DFT results

With LAK + Landauer transport, we obtain for Mg at the Σ11 STGB (boundary plane (113), tilt axis [1-10]) in fcc Cu (substitutional (Cu replaced), solute loading 1.18 atoms per nm²) (remark: the same calculation in r2SCAN missed its lab check on pure metals' clean boundaries; may not be converged) an increase in resistance-area product over the clean boundary of 0.0066 fΩ m², a resistance-area product of 0.0736 fΩ m², an average electron reflection coefficient of 7.69 % and a Landauer conductance per unit area of 1.045 ×10¹⁵ S/m².

With r2SCAN + Landauer transport, we obtain for Al at the Σ9 symmetric tilt GB in fcc Rh with boundary plane (221) and tilt axis [1-10] (substitutional (Rh replaced), solute loading 1.15 atoms per nm²) (remark: this method missed its lab check on pure metals' clean boundaries; may not be converged) an increase in resistance-area product over the clean boundary of 0.059 fΩ m², a resistance-area product of 0.463 fΩ m², an average electron reflection coefficient of 51.1 % and a Landauer conductance per unit area of 1.103 ×10¹⁵ S/m².

With PBEsol + Landauer transport, we obtain for F at the (10-11)[1-210] symmetric tilt grain boundary in hcp Ru (substitutional (Ru replaced), solute loading 2.53 atoms per nm²) (remark: the same calculation in r2SCAN missed its lab check on pure metals' clean boundaries) an increase in resistance-area product over the clean boundary of 0.364 fΩ m², a resistance-area product of 0.647 fΩ m², an average electron reflection coefficient of 51.1 % and a Landauer conductance per unit area of 0.7903 ×10¹⁵ S/m².

With LAK + Landauer transport, we obtain for Cu solute at the bcc Mo Σ3 (110) twist boundary (substitutional (Mo replaced), solute loading 4.75 atoms per nm²) (remark: the same calculation in r2SCAN missed its lab check on pure metals' clean boundaries; may not be converged) an increase in resistance-area product over the clean boundary of 0.112 fΩ m², a resistance-area product of 0.903 fΩ m², an average electron reflection coefficient of 50.1 % and a Landauer conductance per unit area of 0.5547 ×10¹⁵ S/m².

Calculations on Sn at the Σ5 (210)[001] symmetric tilt grain boundary of Ir (fcc) (substitutional (Ir replaced), solute loading 6.05 atoms per nm²) with PBEsol with spin–orbit coupling + Landauer transport (remark: the same calculation in r2SCAN missed its lab check on pure metals' clean boundaries; may not be converged) yield an increase in resistance-area product over the clean boundary of 0.473 fΩ m², a resistance-area product of 0.970 fΩ m², an average electron reflection coefficient of 65.5 % and a Landauer conductance per unit area of 0.6755 ×10¹⁵ S/m².

With PBEsol + Landauer transport, we obtain for cobalt on the Al sublattice at the Σ3 (112)[1-10] symmetric tilt grain boundary in NiAl with the CsCl structure (with 1.24 solute atoms per square nanometre) (remark: the same calculation in r2SCAN missed its lab check on pure metals' clean boundaries; the functionals differ widely on the added resistance; what a magnetic solute adds depends strongly on the functional; may not be converged) an increase in resistance-area product over the clean boundary of 0.131 fΩ m², a resistance-area product of 0.412 fΩ m², an average electron reflection coefficient of 30.2 % and a Landauer conductance per unit area of 0.7332 ×10¹⁵ S/m².

Calculations on interstitial C at the asymmetric 52.2° grain boundary (3 -4 0)/(2 -11 10) (Σ75) in CsCl-type RuAl (site ranked 40 of 125 from the most stable by a learned potential, 0.75 solute atoms per nm²) with LAK + Landauer transport (remark: the same calculation in r2SCAN missed its lab check on pure metals' clean boundaries; the solute changed the boundary's structure) yield an increase in resistance-area product over the clean boundary of 0.309 fΩ m², a resistance-area product of 1.72 fΩ m², a mean electron reflection probability for incidence from the (3 -4 0) grain of 69.9 %, a mean electron reflection probability for incidence from the (2 -11 10) grain of 70.1 % and a Landauer conductance per unit area of 0.4066 ×10¹⁵ S/m².

Calculations on L12 Al3Sc Σ5 (210)[001] STGB containing Ti substituted for Al (with 2.68 solute atoms per square nanometre) with PBEsol + Landauer transport (remark: the same calculation in r2SCAN missed its lab check on pure metals' clean boundaries; what a magnetic solute adds depends strongly on the functional; the functionals differ on the solute's moment; may not be converged) yield an increase in resistance-area product over the clean boundary of 0.89 fΩ m², a resistance-area product of 2.37 fΩ m², an average electron reflection coefficient of 57.9 % and a Landauer conductance per unit area of 0.2440 ×10¹⁵ S/m².